Relaxed structures from a DFT study of an ordered monolayer of the thiol C10H5F17S (R-SH → RS* + ½ H2, R = 1H,1H,2H,2H-perfluorodecyl) on bare tetragonal W2N(001), of the β-Mo2N type

They can include metastable forms, forms that only their symmetry keeps from distorting, and reference structures, such as a clean host or a free molecule. Many lattices were held, and may come from another functional. Learned potentials proposed many of the starting structures, and made any amorphous part.

A slab (20 C, 34 F, 8 H, 12 N, 2 S and 24 W atoms), relaxed in rev-vdW-DF2 with the first 18 atoms held:
100
Lattice="-3.0256 9.0769 0 -6.0513 0 0 0 0 42" pbc="T T F"
W -3.026 0 1
W -6.051 3.026 1
W -3.026 6.051 1
N -1.513 1.513 1.143
N -4.538 4.538 1.143
N -7.564 7.564 1.143
W 0 0 1.286
W -3.026 3.026 1.286
W -6.051 6.051 1.286
W -4.538 1.513 2.96
W -1.513 4.538 2.96
W -4.538 7.564 2.96
N -3.026 0 3.103
N -6.051 3.026 3.103
N -3.026 6.051 3.103
W -1.513 1.513 3.246
W -4.538 4.538 3.246
W -7.564 7.564 3.246
W -3.028 9.074 5.044
N -4.552 1.507 5.083
N -1.513 4.535 5.107
N -4.54 7.592 5.091
W -3.054 2.975 5.205
W -6.032 6.066 5.178
W -3.014 6.058 5.335
W -6.107 3.006 5.351
W -6.084 9.065 5.363
W -4.481 4.585 7.018
W -7.564 7.591 6.991
W -1.419 1.527 7.071
W -1.599 4.562 7.126
W -4.59 1.614 7.179
W -4.606 7.414 7.151
N -3.032 9.002 7.156
N -3.014 2.997 7.409
N -6.152 5.994 7.386
S -3.472 5.91 8.9
S -6.1 2.05 9.141
H -3.01 8.777 9.685
H -4.059 3.497 10.191
C -6.1 0.608 10.299
H -5.377 5.757 10.365
C -4.302 5.614 10.545
H -1.016 0.618 10.816
H -4.016 1.036 10.778
F -7.313 7.562 10.775
C -4.046 4.197 11.044
H -3.947 6.386 11.236
C -4.93 0.689 11.289
F -1.741 4.828 11.369
F -2.275 2.68 11.489
H -4.873 3.89 11.707
C -2.732 3.958 11.776
C -7.655 8.389 11.836
H -5.143 1.376 12.123
F -2.735 7.838 12.418
F -2.496 0.109 12.548
F -5.909 7.011 12.693
C -6.47 8.243 12.864
C -2.866 4.054 13.33
F -3.353 5.297 13.624
F -3.804 3.125 13.714
F -1.048 2.588 13.818
F -6.7 4.765 13.838
C -1.562 3.806 14.168
C -6.824 8.389 14.383
F -4.411 0.524 14.563
F -7.696 7.401 14.726
F -4.893 7.143 15.048
F -1.727 0.278 15.078
C -5.569 8.294 15.336
C -1.775 3.828 15.73
F -2.64 2.824 16.056
F -2.339 5.02 16.079
F -5.933 2.453 16.209
F -5.642 4.651 16.256
C -6.504 3.64 16.567
C -5.902 8.284 16.873
F -6.759 7.257 17.137
F -3.492 0.383 17.187
F -0.705 0.007 17.492
F -4.071 6.892 17.533
C -4.637 8.108 17.795
C -6.723 3.646 18.125
F -1.599 2.697 18.447
F -7.205 4.869 18.493
F -4.467 4.271 18.641
F -4.97 2.109 18.66
C -5.429 3.356 18.962
C -4.931 8.175 19.334
F -2.342 0.349 19.655
F -5.904 7.273 19.653
F -8.699 8.661 19.937
F -3.31 6.571 20.115
C -3.694 7.859 20.244
C -5.62 3.408 20.516
F -6.535 2.5 20.92
F -6.007 4.635 20.922
F -4.433 3.114 21.094
F -4.046 8.079 21.529

A slab (20 C, 34 F, 8 H, 12 N, 2 S and 24 W atoms), relaxed in rev-vdW-DF2 with the first 18 atoms held:
100
Lattice="-3.0256 9.0769 0 -6.0513 0 0 0 0 42" pbc="T T F"
W -3.026 0 1
W -6.051 3.026 1
W -3.026 6.051 1
N -1.513 1.513 1.143
N -4.538 4.538 1.143
N -7.564 7.564 1.143
W 0 0 1.286
W -3.026 3.026 1.286
W -6.051 6.051 1.286
W -4.538 1.513 2.96
W -1.513 4.538 2.96
W -4.538 7.564 2.96
N -3.026 0 3.103
N -6.051 3.026 3.103
N -3.026 6.051 3.103
W -1.513 1.513 3.246
W -4.538 4.538 3.246
W -7.564 7.564 3.246
N -4.522 1.483 5.081
N -7.555 4.544 5.092
N -4.532 7.567 5.079
W -3.042 9.075 5.094
W -3.025 3.027 5.174
W -6.03 6.095 5.201
W -6.04 3.005 5.32
W -2.989 0.014 5.371
W -2.982 6.058 5.352
W -1.474 1.53 7.023
W -4.586 4.496 7.025
W -4.501 1.578 7.117
W -7.442 4.446 7.133
W -7.631 7.531 7.068
N -6.046 0.053 7.217
W -4.451 7.459 7.179
N -2.997 3.058 7.357
N -6.059 6.076 7.387
S -6.017 3.152 8.775
S -2.937 6.911 9.119
H -5.935 0.131 9.977
H -2.265 4.101 10.331
C -2.885 8.211 10.441
C -6.199 3.614 10.571
H -5.805 4.639 10.65
H -1.946 2.483 11.029
C -1.608 3.53 11.013
H -7.973 8.072 10.959
H -4.997 8.374 10.956
H -5.561 2.931 11.148
C -4.063 7.967 11.382
H -4.207 6.884 11.518
F -7.631 5.504 12.333
C -1.737 4.13 12.404
F -4.03 4.726 12.627
F -0.628 0.848 12.694
F -3.511 2.583 12.814
C -3.854 8.554 12.764
C -3.1 3.851 13.13
F -6.779 3.655 13.209
F -3.066 0.031 13.292
F -2.728 8.019 13.352
F -5.481 6.992 13.483
C -5.077 8.282 13.699
C -3.039 3.987 14.694
F -5.02 2.713 15.041
F -2.478 5.199 14.974
F -5.197 4.927 15.072
F -2.232 2.996 15.17
C -4.831 8.461 15.24
F -1.186 0.582 15.445
C -4.419 3.872 15.438
F -6.841 7.282 15.737
F -3.998 7.465 15.657
F -3.879 0.423 15.773
C -6.154 8.407 16.092
C -4.308 3.872 17.007
F -6.488 4.811 17.349
F -6.297 2.604 17.388
F -3.55 2.811 17.407
F -3.681 5.024 17.384
C -5.693 3.775 17.746
C -5.946 8.393 17.651
F -2.248 0.45 18
F -5.184 7.314 17.992
F -5.07 0.277 18.114
F -7.92 7.144 18.146
C -7.289 8.311 18.47
C -5.593 3.813 19.31
F -4.824 2.772 19.742
F -1.734 4.729 19.718
F -5.004 4.98 19.696
F -1.535 2.545 19.78
C -7.114 8.348 20.027
C -6.966 3.71 20.057
F -3.48 0.438 20.387
F -6.328 7.305 20.42
F -0.19 0.215 20.56
F -3.057 7.103 20.577
C -8.451 8.252 20.839
F -6.728 3.771 21.387
F -8.145 8.286 22.156

A slab (20 C, 34 F, 8 H, 12 N, 2 S and 24 W atoms), relaxed in rev-vdW-DF2 with the first 18 atoms held:
100
Lattice="-3.0256 9.0769 0 -6.0513 0 0 0 0 42" pbc="T T F"
W -3.026 0 1
W -6.051 3.026 1
W -3.026 6.051 1
N -1.513 1.513 1.143
N -4.538 4.538 1.143
N -7.564 7.564 1.143
W 0 0 1.286
W -3.026 3.026 1.286
W -6.051 6.051 1.286
W -4.538 1.513 2.96
W -1.513 4.538 2.96
W -4.538 7.564 2.96
N -3.026 0 3.103
N -6.051 3.026 3.103
N -3.026 6.051 3.103
W -1.513 1.513 3.246
W -4.538 4.538 3.246
W -7.564 7.564 3.246
N -4.519 1.487 5.083
N -7.549 4.545 5.088
N -4.531 7.566 5.076
W -3.043 9.074 5.102
W -3.021 3.035 5.174
W -6.03 6.095 5.194
W -6.042 2.998 5.325
W -2.975 6.061 5.35
W -2.985 0.014 5.371
W -1.489 1.519 7.021
W -4.587 4.492 7.027
W -4.491 1.559 7.115
W -7.447 4.435 7.134
W -7.627 7.53 7.071
N -6.048 0.062 7.234
W -4.437 7.463 7.179
N -2.999 3.05 7.366
N -6.058 6.081 7.374
S -5.986 3.242 8.806
S -2.936 6.926 9.133
H -5.917 0.162 9.949
H -2.233 4.217 10.391
C -2.869 8.251 10.431
C -6.144 3.821 10.568
H -5.808 4.87 10.572
H -7.954 8.114 10.942
H -4.974 8.44 10.968
H -1.824 2.619 11.092
C -1.532 3.68 11.056
H -5.452 3.212 11.166
C -4.038 8.035 11.391
H -4.187 6.958 11.554
C -1.644 4.28 12.447
F -7.55 5.654 12.373
F -0.588 0.948 12.652
F -3.941 4.85 12.691
C -3.807 8.655 12.757
F -3.394 2.715 12.888
F -6.67 3.811 13.238
C -2.994 3.99 13.19
F -3.009 0.143 13.327
F -8.72 8.139 13.337
F -5.419 7.107 13.535
C -5.011 8.399 13.722
C -2.919 4.138 14.751
F -2.358 5.353 15.02
F -4.902 2.869 15.111
F -2.104 3.153 15.226
F -5.074 5.081 15.152
C -4.731 8.602 15.254
F -1.09 0.729 15.429
C -4.293 4.024 15.506
F -3.882 7.618 15.669
F -3.767 0.568 15.83
F -6.733 7.427 15.798
C -6.036 8.552 16.134
C -4.165 4.023 17.075
F -3.534 5.175 17.446
F -6.151 2.758 17.469
F -3.402 2.962 17.465
F -6.34 4.966 17.451
C -5.796 8.54 17.689
C -5.542 3.925 17.83
F -2.081 0.593 18.022
F -5.036 7.456 18.018
F -4.893 0.453 18.208
F -7.779 7.318 18.219
C -7.123 8.472 18.537
C -5.423 3.952 19.393
F -4.648 2.91 19.81
F -7.608 4.869 19.84
F -4.831 5.117 19.782
F -1.363 2.684 19.864
C -6.913 8.495 20.09
C -6.788 3.843 20.153
F -3.26 0.576 20.445
F -6.129 7.441 20.458
F -6.018 0.375 20.691
F -2.854 7.262 20.671
C -8.231 8.401 20.933
F -6.535 3.881 21.482
F -7.891 8.411 22.243

A slab (10 C, 17 F, 4 H, 8 N, 1 S and 16 W atoms), relaxed in rev-vdW-DF2 with the first 12 atoms held:
56
Lattice="0 6.0513 0 -6.0513 0 0 0 0 42" pbc="T T F"
W -3.026 0 1
W 0 3.026 1
N -1.513 1.513 1.143
N -4.538 4.538 1.143
W 0 0 1.286
W -3.026 3.026 1.286
W -4.538 1.513 2.96
W -1.513 4.538 2.96
N -3.026 0 3.103
N 0 3.026 3.103
W -1.513 1.513 3.246
W -4.538 4.538 3.246
N -4.557 1.514 5.084
N -1.509 4.521 5.086
W -0.001 6.04 5.147
W -3.041 3.021 5.174
W -3.017 0.004 5.321
W -0.032 2.996 5.365
W -1.502 1.509 7.023
W -4.511 4.579 7.045
W -4.439 1.432 7.145
W -1.613 4.6 7.141
N -0.024 0.002 7.307
N -3.022 3.006 7.346
S -3.236 5.881 8.792
H -5.313 0.967 10.133
C -3.565 5.793 10.639
H -3.506 4.733 10.92
C -4.922 0.368 10.981
H -2.729 0.283 11.105
H -5.669 5.646 11.216
F -0.62 2.639 11.64
F -3.938 2.355 11.842
C -4.78 1.299 12.168
C -0.079 1.904 12.669
F -0.924 0.857 12.936
F -4.194 0.633 13.22
F -1.887 4.182 13.49
F -5.213 3.87 13.642
C -6.033 2.815 13.945
C -1.348 3.392 14.469
F -2.195 2.352 14.712
F -5.471 2.087 14.948
F -3.076 5.669 15.355
F -0.347 5.27 15.562
C -1.215 4.241 15.793
C -2.571 4.842 16.314
F -3.451 3.818 16.525
F -0.704 3.44 16.771
F -4.331 1.076 17.26
F -1.593 0.652 17.456
C -2.456 5.662 17.644
C -3.805 0.219 18.16
F -4.709 5.3 18.422
F -1.973 4.858 18.636
F -3.552 0.895 19.303

A slab (10 C, 17 F, 4 H, 8 N, 1 S and 16 W atoms), relaxed in rev-vdW-DF2 with the first 12 atoms held:
56
Lattice="0 6.0513 0 -6.0513 0 0 0 0 42" pbc="T T F"
W -3.026 0 1
W 0 3.026 1
N -1.513 1.513 1.143
N -4.538 4.538 1.143
W 0 0 1.286
W -3.026 3.026 1.286
W -4.538 1.513 2.96
W -1.513 4.538 2.96
N -3.026 0 3.103
N 0 3.026 3.103
W -1.513 1.513 3.246
W -4.538 4.538 3.246
W -6.048 0.003 5.104
N -4.543 1.53 5.093
N -1.513 4.551 5.085
W -2.987 3.023 5.203
W -3.042 0.015 5.36
W -6.036 3.074 5.352
W -4.57 4.542 7.014
W -1.525 1.436 7.074
W -4.558 1.61 7.112
W -1.648 4.582 7.169
N -5.993 6.03 7.259
N -3.035 3.017 7.427
S -2.31 0.049 9.034
H -0.108 0.075 10.069
H -0.866 3.832 10.546
C -1.129 5.991 10.461
F -3.262 3.514 10.728
H -1.374 0.78 11.126
C -1.21 4.655 11.197
C -2.613 4.283 11.678
F -3.404 5.398 11.895
H -0.53 4.698 12.064
F -4.722 2.45 12.66
F -1.841 2.352 12.82
C -2.591 3.49 13.019
C -3.966 3.055 13.625
F -1.956 4.278 13.944
F -4.624 4.176 14.048
F -3.655 0.797 14.327
C -3.832 2.052 14.836
F -0.153 2.142 15.024
F -2.745 2.382 15.585
C -5.077 2.048 15.785
F -5.787 5.832 15.922
F -4.996 3.14 16.599
C -5.196 0.755 16.673
F -3.947 0.338 17.037
F -1.097 1.703 17.682
F -1.382 5.055 17.907
C -6.036 0.966 17.977
C -0.468 5.698 18.665
F -5.278 1.647 18.882
F -5.472 4.873 18.89
F -1.038 6.012 19.849

A slab (10 C, 17 F, 4 H, 8 N, 1 S and 16 W atoms), relaxed in rev-vdW-DF2 with the first 12 atoms held:
56
Lattice="0 6.0513 0 -6.0513 0 0 0 0 42" pbc="T T F"
W -3.026 0 1
W 0 3.026 1
N -1.513 1.513 1.143
N -4.538 4.538 1.143
W 0 0 1.286
W -3.026 3.026 1.286
W -4.538 1.513 2.96
W -1.513 4.538 2.96
N -3.026 0 3.103
N 0 3.026 3.103
W -1.513 1.513 3.246
W -4.538 4.538 3.246
N -4.539 1.5 5.089
N -1.51 4.521 5.092
W -0.006 6.046 5.089
W -3.063 3.03 5.204
W -0.01 2.977 5.355
W -3.01 6.04 5.361
W -1.48 1.513 7.013
W -1.495 4.441 7.109
W -4.532 4.622 7.073
N -0.062 0.027 7.233
W -4.399 1.471 7.177
N -3.019 3.038 7.44
S -3.876 5.996 9.098
H -6.048 0.639 9.926
H -0.146 4.189 9.962
C -5.229 0.047 10.363
C -5.721 4.724 10.807
H -4.796 0.607 11.207
H -4.888 4.098 11.166
F -2.44 3.319 11.519
F -1.672 5.757 11.579
C -0.672 4.874 11.935
F -0.501 2.505 12.224
C -1.381 3.545 12.369
F -0.038 5.405 13.045
F -2.696 1.33 13.438
C -1.895 3.552 13.849
F -4.19 2.902 13.871
F -2.476 4.759 14.108
C -2.947 2.434 14.193
F -0.807 3.398 14.656
F -4.639 0.429 15.237
C -2.92 2.016 15.711
F -1.863 1.173 15.894
C -4.234 1.311 16.198
F -5.192 2.269 16.362
F -2.736 3.132 16.473
F -0.013 5.258 17.232
F -3.262 5.53 17.386
C -4.093 0.544 17.553
C -5.436 6.042 18.138
F -0.212 0.991 18.507
F -3.552 1.389 18.482
F -5.15 5.296 19.229

A slab (8 N and 16 W atoms), relaxed in rev-vdW-DF2 with the first 12 atoms held:
24
Lattice="0 6.0513 0 -6.0513 0 0 0 0 42" pbc="T T F"
W -3.026 0 1
W 0 3.026 1
N -1.513 1.513 1.143
N -4.538 4.538 1.143
W 0 0 1.286
W -3.026 3.026 1.286
W -4.538 1.513 2.96
W -1.513 4.538 2.96
N -3.026 0 3.103
N 0 3.026 3.103
W -1.513 1.513 3.246
W -4.538 4.538 3.246
N -4.537 1.513 5.102
N -1.511 4.538 5.102
W -3.025 3.025 5.169
W -6.05 6.05 5.169
W -3.025 0 5.376
W -6.05 3.025 5.377
W -1.51 1.511 7.042
W -4.536 4.536 7.042
W -4.537 1.51 7.13
W -1.518 4.538 7.129
N -3.025 3.02 7.4
N 0 6.046 7.399

A slab (20 C, 34 F, 8 H, 20 N, 2 S and 40 W atoms), relaxed in rev-vdW-DF2 with the first 30 atoms held:
124
Lattice="3.0256 15.1281 0 -6.0513 0 0 0 0 42" pbc="T T F"
W -3.026 0 1
W 0 3.026 1
W -3.026 6.051 1
W 0 9.077 1
W -3.026 12.102 1
N -1.513 1.513 1.143
N -4.538 4.538 1.143
N -1.513 7.564 1.143
N 1.513 10.59 1.143
N -1.513 13.615 1.143
W 0 0 1.286
W -3.026 3.026 1.286
W 0 6.051 1.286
W -3.026 9.077 1.286
W 0 12.102 1.286
W -4.538 1.513 2.96
W -1.513 4.538 2.96
W 1.513 7.564 2.96
W -1.513 10.59 2.96
W 1.513 13.615 2.96
N -3.026 0 3.103
N 0 3.026 3.103
N -3.026 6.051 3.103
N 0 9.077 3.103
N -3.026 12.102 3.103
W -1.513 1.513 3.246
W -4.538 4.538 3.246
W -1.513 7.564 3.246
W 1.513 10.59 3.246
W -1.513 13.615 3.246
W -6.046 0.011 5.118
N -4.547 1.52 5.09
N -1.51 4.54 5.108
N -4.521 7.563 5.095
W -3.023 9.087 5.119
N -1.521 10.602 5.091
N 1.526 13.612 5.094
W -3.024 3.016 5.175
W 0.002 6.067 5.179
W 0.006 12.098 5.195
W 0 9.072 5.322
W -0.015 15.111 5.325
W 0.046 3.063 5.361
W -3.034 6.045 5.379
W -3.006 12.132 5.364
W -1.524 1.466 7.024
W -4.536 4.536 7.042
W -1.518 7.586 7.019
W 1.503 10.53 7.045
W -1.546 13.625 7.017
W -1.49 4.534 7.128
W 1.371 7.567 7.148
W -1.395 10.556 7.146
W 1.408 13.664 7.146
W -4.384 1.505 7.153
N -6.019 0.01 7.263
N -3.017 9.055 7.257
N -2.999 3.093 7.389
N -0.02 6.007 7.412
N -0.003 12.13 7.386
S 0.133 9.208 8.745
S -2.799 0.24 8.796
F -0.852 6.634 10.415
F -2.179 13.919 10.39
C -2.537 0.578 10.618
H -2.027 9.049 10.601
C 0.118 9.435 10.603
H -2.19 1.619 10.69
H 0.168 10.523 10.758
H 1.295 15.031 10.934
H 1.036 8.971 10.994
H -4.596 1.082 11.115
C -1.145 8.868 11.245
F -3.36 6.845 11.369
F -0.338 13.169 11.382
C -3.794 0.407 11.462
C -1.337 14.122 11.471
C -1.052 7.387 11.554
F -3.421 12.032 11.822
F -1.762 4.545 11.978
H -1.324 9.381 12.201
C -2.33 6.849 12.274
F 0.03 7.148 12.381
H -3.55 0.69 12.498
F -4.359 4.453 12.473
C -2.153 13.83 12.77
F 2.854 14.724 12.807
C -2.219 5.427 12.917
C -2.727 12.385 12.944
F -1.665 11.532 13.085
F -2.639 7.734 13.278
F 1.486 10.135 13.417
C -3.571 4.873 13.507
F -5.224 2.325 13.845
F -1.334 14.079 13.84
F -2.564 2.743 13.937
F -1.311 5.494 13.935
F 1.207 12.889 13.892
F -4.208 5.877 14.174
C 2.358 12.22 14.182
C -3.379 3.682 14.518
C 2.011 10.73 14.535
F -0.371 8.805 14.839
C -4.722 2.983 14.937
F -2.887 10.092 14.877
F 0.439 3.94 15.325
F -3.12 12.779 15.288
F -0.447 0.605 15.447
F -0.081 11.357 15.55
F -2.775 4.156 15.643
F -3.705 0.981 15.747
C 1 10.544 15.726
F 1.527 8.204 15.825
C 0.476 9.073 15.875
C -4.598 1.95 16.108
C 0.108 1.243 16.5
F 1.632 10.901 16.882
F -0.781 2.14 16.981
F -0.882 7.569 17.104
F -4.145 2.574 17.23
C -0.304 8.787 17.202
F -1.27 9.712 17.404
F -5.678 0.335 17.465
F 0.531 8.785 18.261

A slab (20 C, 34 F, 8 H, 20 N, 2 S and 40 W atoms), relaxed in rev-vdW-DF2 with the first 30 atoms held:
124
Lattice="3.0256 15.1281 0 -6.0513 0 0 0 0 42" pbc="T T F"
W -3.026 0 1
W 0 3.026 1
W -3.026 6.051 1
W 0 9.077 1
W -3.026 12.102 1
N -1.513 1.513 1.143
N -4.538 4.538 1.143
N -1.513 7.564 1.143
N 1.513 10.59 1.143
N -1.513 13.615 1.143
W 0 0 1.286
W -3.026 3.026 1.286
W 0 6.051 1.286
W -3.026 9.077 1.286
W 0 12.102 1.286
W -4.538 1.513 2.96
W -1.513 4.538 2.96
W 1.513 7.564 2.96
W -1.513 10.59 2.96
W 1.513 13.615 2.96
N -3.026 0 3.103
N 0 3.026 3.103
N -3.026 6.051 3.103
N 0 9.077 3.103
N -3.026 12.102 3.103
W -1.513 1.513 3.246
W -4.538 4.538 3.246
W -1.513 7.564 3.246
W 1.513 10.59 3.246
W -1.513 13.615 3.246
N -4.535 1.513 5.113
N -1.493 4.531 5.101
W 0.004 6.043 5.1
N 1.506 7.557 5.103
N -1.512 10.571 5.089
W -0.002 12.107 5.092
N 1.508 13.612 5.074
W -3.029 3.036 5.187
W -3.057 9.077 5.206
W 3.007 15.113 5.177
W -3.006 6.052 5.329
W -0.049 2.98 5.368
W 0.002 9.051 5.356
W -3.003 12.102 5.357
W 0.013 15.123 5.376
W -1.505 1.507 7.048
W -4.552 4.58 7.024
W -1.457 7.549 7.004
W -1.488 13.632 7.008
W -4.557 1.483 7.134
W -1.49 10.537 7.103
W 1.519 10.676 7.077
W -1.687 4.516 7.162
N -0.029 6.051 7.228
W -4.354 7.534 7.162
N -0.054 12.145 7.233
W 1.645 13.57 7.17
N 0.001 0.016 7.43
N -3.067 2.936 7.405
N -2.989 9.112 7.423
S -3.337 5.801 8.798
S 2.169 12.092 9.112
F -1.072 7.538 9.72
H -0.115 11.935 9.935
H 0.611 14.405 9.968
F -2.933 8.546 10.43
C 0.823 12.287 10.392
C -3.547 5.852 10.669
H -4.455 6.45 10.841
C 0.639 13.732 10.849
C -1.878 7.769 10.85
F -1.043 1.295 10.957
H -3.723 4.818 10.997
F -0.14 9.404 11.022
H 1.082 11.623 11.229
F -3.07 13.98 11.292
H -1.478 5.747 11.354
C -2.339 6.433 11.406
H -0.328 13.841 11.368
C -0.989 8.66 11.786
C 1.715 14.216 11.795
F -2.259 10.663 11.921
C -1.403 0.616 12.095
F -5.379 2.935 12.288
F -2.705 0.932 12.383
H -2.59 6.554 12.473
F -0.231 7.833 12.584
C -1.8 9.638 12.696
F -1.402 3.316 12.987
F 1.643 13.548 13.01
F -2.873 8.96 13.211
F -5.362 0.472 13.251
C -0.513 1.113 13.285
C -0.236 2.656 13.27
F 0.306 10.479 13.469
F -1.323 12.567 13.533
F 0.153 5.42 13.797
F -3.88 4.493 13.87
C -0.971 10.238 13.891
C -1.578 11.577 14.438
F -1.147 0.807 14.457
C -5.072 4.613 14.531
C 0.32 3.196 14.64
F -2.928 11.412 14.56
F -0.934 9.32 14.902
F -4.511 7.508 15.003
F -4.794 2.322 15.109
F -2.683 6.342 15.372
F -0.415 14.3 15.426
F -0.712 3.268 15.529
C -3.93 6.607 15.826
F 0.348 11.816 15.838
C -1.001 12.022 15.828
F -2.56 13.839 15.795
C -4.8 5.308 15.908
C -1.276 13.532 16.15
F 0.062 5.663 16.47
F -4.158 4.429 16.731
F -1.57 11.25 16.801
F -3.832 7.139 17.061
C -1.101 13.92 17.653
F -4.202 0.136 17.765
F 0.104 13.508 18.11
F -2.072 13.372 18.413

A slab (20 C, 34 F, 8 H, 20 N, 2 S and 40 W atoms), relaxed in rev-vdW-DF2 with the first 30 atoms held:
124
Lattice="3.0256 15.1281 0 -6.0513 0 0 0 0 42" pbc="T T F"
W -3.026 0 1
W 0 3.026 1
W -3.026 6.051 1
W 0 9.077 1
W -3.026 12.102 1
N -1.513 1.513 1.143
N -4.538 4.538 1.143
N -1.513 7.564 1.143
N 1.513 10.59 1.143
N -1.513 13.615 1.143
W 0 0 1.286
W -3.026 3.026 1.286
W 0 6.051 1.286
W -3.026 9.077 1.286
W 0 12.102 1.286
W -4.538 1.513 2.96
W -1.513 4.538 2.96
W 1.513 7.564 2.96
W -1.513 10.59 2.96
W 1.513 13.615 2.96
N -3.026 0 3.103
N 0 3.026 3.103
N -3.026 6.051 3.103
N 0 9.077 3.103
N -3.026 12.102 3.103
W -1.513 1.513 3.246
W -4.538 4.538 3.246
W -1.513 7.564 3.246
W 1.513 10.59 3.246
W -1.513 13.615 3.246
N -4.546 1.513 5.098
N -1.504 4.539 5.1
N -4.522 7.571 5.102
N -1.5 10.59 5.101
W 0.001 12.1 5.052
N 1.518 13.582 5.081
W -3.013 3.036 5.166
W -0.007 6.06 5.167
W -3.012 9.112 5.213
W 3.011 15.122 5.18
W 0 15.123 5.318
W 0.06 3.051 5.351
W -3.024 6.04 5.37
W 0.007 9.066 5.378
W -2.998 12.119 5.377
W -1.541 1.512 7.04
W -4.544 4.532 7.039
W -1.528 7.527 7.022
W -1.488 13.625 7
W -1.445 4.521 7.122
W -4.526 7.511 7.117
W 1.425 10.577 7.069
N -0.007 12.165 7.146
W 1.54 13.767 7.129
W -4.391 1.476 7.152
W -1.512 10.468 7.188
N -5.973 0.065 7.353
N -3.011 3.108 7.378
N 0 6.053 7.426
N -3.068 9.029 7.434
S -2.77 0.208 8.796
S 0.055 10.474 9.199
H 0.396 8.076 9.346
F -2.157 7.419 9.807
C 0.375 8.91 10.081
H 1.39 9.002 10.492
F -1.42 13.229 10.505
C -2.422 0.453 10.622
H -2.185 1.522 10.733
F -0.509 6.287 10.772
H 1.501 14.987 10.843
F -3.916 5.601 10.944
C -1.381 7.331 10.969
H -4.516 0.601 11.186
C -0.639 8.626 11.206
H -1.382 9.435 11.285
C -3.594 0.1 11.528
C -0.854 13.743 11.658
F -2.174 4.596 11.875
F 0.306 13.037 11.895
C -3.098 5.584 12.036
C -2.347 6.956 12.133
F -2.849 11.436 12.061
F -3.288 7.954 12.22
H -0.13 8.549 12.179
F 0.282 3.996 12.36
H -3.373 0.477 12.54
F -3.023 14.11 12.499
F -3.894 2.902 12.768
C -1.857 13.462 12.822
C -2.211 11.975 13.143
C -4.731 3.877 13.232
C -3.971 5.249 13.3
F -1.611 6.956 13.289
F -1.054 11.281 13.359
F -0.044 1.453 13.513
F 1.146 6.234 13.451
F 1.489 10.12 13.55
F -1.351 14.02 13.972
F -1.524 2.958 14.19
F -3.172 5.221 14.408
C -3.12 11.803 14.426
F 1.893 12.686 14.369
C -0.36 2.332 14.513
F -2.665 9.474 14.524
C -5.28 3.407 14.632
C -3.705 10.357 14.588
F -0.008 8.536 15.026
F -4.246 2.876 15.349
F 0.27 4.48 15.311
F -2.363 12.084 15.526
F -1.74 0.754 15.615
C -0.623 1.495 15.806
F -4.166 7.734 15.875
C 1.567 10.103 15.928
C 0.913 8.681 16.024
F 0.578 11.038 16.043
F -5.648 0.662 16.069
F -0.816 2.315 16.863
F -3.62 10.236 16.974
F -0.357 7.135 17.283
C 0.171 8.378 17.368
F -0.831 9.259 17.576
F 1.021 8.415 18.414

A slab (20 N and 40 W atoms), relaxed in rev-vdW-DF2 with the first 30 atoms held:
60
Lattice="3.0256 15.1281 0 -6.0513 0 0 0 0 42" pbc="T T F"
W -3.026 0 1
W 0 3.026 1
W -3.026 6.051 1
W 0 9.077 1
W -3.026 12.102 1
N -1.513 1.513 1.143
N -4.538 4.538 1.143
N -1.513 7.564 1.143
N 1.513 10.59 1.143
N -1.513 13.615 1.143
W 0 0 1.286
W -3.026 3.026 1.286
W 0 6.051 1.286
W -3.026 9.077 1.286
W 0 12.102 1.286
W -4.538 1.513 2.96
W -1.513 4.538 2.96
W 1.513 7.564 2.96
W -1.513 10.59 2.96
W 1.513 13.615 2.96
N -3.026 0 3.103
N 0 3.026 3.103
N -3.026 6.051 3.103
N 0 9.077 3.103
N -3.026 12.102 3.103
W -1.513 1.513 3.246
W -4.538 4.538 3.246
W -1.513 7.564 3.246
W 1.513 10.59 3.246
W -1.513 13.615 3.246
N -4.538 1.514 5.103
N -1.513 4.539 5.103
N 1.512 7.565 5.104
N -1.514 10.591 5.103
N 1.513 13.616 5.103
W 0 0 5.17
W -3.025 3.025 5.17
W 0 6.052 5.171
W -3.025 9.077 5.17
W 0 12.103 5.17
W -3.026 0 5.376
W -0.001 3.026 5.376
W -3.026 6.052 5.376
W -0.001 9.077 5.376
W -3.027 12.103 5.376
W -1.513 1.515 7.038
W -4.539 4.538 7.038
W -1.514 7.565 7.038
W 1.512 10.59 7.039
W -1.514 13.615 7.039
W -4.541 1.514 7.132
W -1.515 4.54 7.132
W 1.511 7.564 7.132
W -1.515 10.591 7.132
W 1.512 13.616 7.132
N -0.001 0 7.397
N -3.027 3.026 7.397
N -0.001 6.051 7.398
N -3.026 9.078 7.396
N 0 12.103 7.398
